Simulation summary

Within r2SCAN+U+rVV10, RbMnVCl6 (C2) is found to have an electron effective mass m* along a direction tilted 2° from the reciprocal axis a* of 5.8 mₑ and an electron effective mass along b of 8.6 mₑ.